First-principles data

* bilayer of a-HfO2 on top of a-In2O3, In atom (bonded to 5 O at 2.07 to 2.18 Å; 2.6 Å from the defect's centre; 2.4 Å into the amorphous In2O3 from the interface) at an O vacancy (charge +2; at the interface) in a stack: r2SCAN ΔSCF on HSE06 geometries (remark: atoms' shifts narrowly missed their lab check; one small model of the interface; includes a wider rearrangement of the stack) core-level In 3d binding-energy shift (relative to the mean line inside the amorphous In2O3 without the defect) -0.11 eV
* a-InGaZnO4 model prepared by cooling at 3 K/ps, In atom (neighbours O at 2.01, 2.02, 2.12, 2.33 and 2.43 Å; nearest metal In at 3.14 Å; 3.89 Å from the defect) at interstitial H (charge +1; as a hydroxyl; nearest metals Ga at 2.3 Å, Ga at 2.6 Å, In at 2.8 Å, Zn at 2.9 Å and In at 3.0 Å): r2SCAN ΔSCF (remark: not checked against measurements; a learned potential made the glass; includes a lasting rearrangement of the glass; without the cell's charged background, about 0.2 eV higher per unit of positive charge) core-level In 3d binding-energy shift (relative to its element's mean in the defect-free film) -0.05 eV
* In2O3 in the amorphous state, In atom (neighbours O at 2.10, 2.11, 2.14, 2.16 and 2.25 Å; nearest metal In at 3.23 Å; 2.61 Å from the defect) at interstitial H (charge +1; as a hydroxyl; nearest metals In at 2.6 Å, In at 2.7 Å, In at 2.7 Å, In at 2.9 Å and In at 2.9 Å): LAK ΔSCF on r2SCAN geometries (remark: not checked against measurements; a learned potential made the glass; without the cell's charged background, about 0.2 eV higher per unit of positive charge) core-level In 3d binding-energy shift (relative to its element's mean in the defect-free film) 0.34 eV
* amorphous In-Ga-Zn-O (In:Ga:Zn = 5:1:6), In atom (with a share of the trapped electrons; neighbours O at 2.10, 2.13, 2.22 and 2.27 Å; nearest metal Zn at 2.84 Å; 2.43 Å from the defect) at an O vacancy holding one H (charge -1; as H on metal; the missing O was bonded to 1 In and 2 Zn; nearest metals Zn at 1.9 Å, Zn at 2.0 Å, In at 2.4 Å, In at 2.7 Å and Zn at 2.8 Å): r2SCAN ΔSCF (remark: not checked against measurements; a learned potential made the glass; metals trap two of the electrons, and in HSE06 such forms are almost never as stable as charge +1; without the cell's charged background, about 0.2 eV higher per unit of positive charge) core-level In 3d binding-energy shift (relative to its element's mean in the defect-free film) -0.08 eV
* amorphous In-Zn oxide (In:Zn = 1:2), In atom (neighbours O at 2.06, 2.19, 2.22, 2.24 and 2.25 Å; H at 1.84 Å; nearest metal In at 3.02 Å; 1.84 Å from the defect) at an O vacancy holding two H (charge 0; as two H on metals; the missing O was bonded to 2 In and 2 Zn; nearest metals Zn at 1.9 Å, In at 2.4 Å, Zn at 2.6 Å, In at 2.8 Å and Zn at 3.0 Å): LAK ΔSCF on r2SCAN geometries (remark: not checked against measurements; a learned potential made the glass) core-level In 3d binding-energy shift (relative to its element's mean in the defect-free film) -0.44 eV
* amorphous In-Ga-Zn-O (In:Ga:Zn = 3:1:1), In atom (neighbours O at 2.05, 2.07, 2.08, 2.13 and 2.24 Å; nearest metal Ga at 3.09 Å), defect-free, melt-quenched sample 8: r2SCAN ΔSCF (remark: not checked against measurements; a learned potential made the glass) core-level In 3d binding-energy shift (relative to its element's mean in the defect-free film) -0.04 eV
* amorphous In-Ga oxide (In:Ga = 2:1), In atom (neighbours O at 2.12, 2.12, 2.17, 2.18 and 2.44 Å; H at 1.93 Å; nearest metal Ga at 3.06 Å; 1.93 Å from the defect) at interstitial H (charge -1; as H on metal; nearest metals In at 1.9 Å, In at 1.9 Å, Ga at 2.3 Å, In at 3.2 Å and Ga at 3.3 Å): LAK ΔSCF on r2SCAN geometries (remark: not checked against measurements; a learned potential made the glass; usually not the lowest form at this charge; without the cell's charged background, about 0.2 eV higher per unit of positive charge) core-level In 3d binding-energy shift (relative to its element's mean in the defect-free film) -0.04 eV
* amorphous In-Ga-Zn-O (In:Ga:Zn = 1:4:1), In atom (with a share of the trapped electrons; neighbours O at 2.25, 2.26, 2.28 and 2.28 Å; nearest metal Ga at 2.93 Å; 4.62 Å from the defect) at interstitial H (charge -1; as a hydroxyl; nearest metals Ga at 2.4 Å, In at 2.7 Å, Ga at 3.0 Å, Ga at 3.3 Å and Ga at 3.4 Å): HSE06 ΔSCF on r2SCAN geometries (remark: not checked against measurements; a learned potential made the glass; metals trap two of the electrons, and in HSE06 such forms are almost never as stable as charge +1; includes a lasting rearrangement of the glass; without the cell's charged background, about 0.2 eV higher per unit of positive charge) core-level In 3d binding-energy shift (relative to its element's mean in the defect-free film) -0.26 eV